DFT-PBEsol gives tetragonal Sc5SbTe4 (I4/m) a lowest optical phonon frequency at Γ (imaginary shown as negative) of 41.86 1/cm.